Calculated properties

Crystal & Space group & Functional & Result \\
\hline
orthorhombic Ta$_{2}$RuPt & Cmmm & PBEsol+DMFT & largest screened d-shell local moment in the paramagnetic phase 0.027 μ_B; maximum short-time (τ = 0) d-shell moment 1.486 μ_B; quasiparticle mass renormalisation 1.026 \\
hexagonal YPt$_{2}$Al & P6$_{3}$/mmc & r2SCAN & density 11.28 g/cm^3; average nearest-neighbor distance 2.686 Å; length of lattice vector a 4.313 Å; length of lattice vector c 9.247 Å; mean bond length between the Pt site and its 11 nearest neighbours 2.867 Å \\